## monoclinic Bi2Se3 (100) surface [P2_1/m, monoclinic], top layer Se, then BiSe, from the bulk band edges
r2SCAN+rVV10 results
E_vac − E_CBM: 4.52 eV